Simulation summary

r²SCAN+rVV10 gives Pca2₁ Hf<sub>0.5</sub>Zr<sub>0.5</sub>O<sub>2</sub>:C (1.56% anion-site substitution, 1.56% of O sites vacant for charge compensation) (stress-free, Hf<sub>16</sub>Zr<sub>16</sub>CO<sub>62</sub> SQS supercell, one configuration) an effective coordination of Hf atoms of 6.6, a mean bond length around Hf of 2.130 Å, an effective coordination of Zr atoms of 6.7, a mean bond length around Zr of 2.150 Å, an effective coordination of O atoms of 3.4 and a mean bond length around O of 2.138 Å.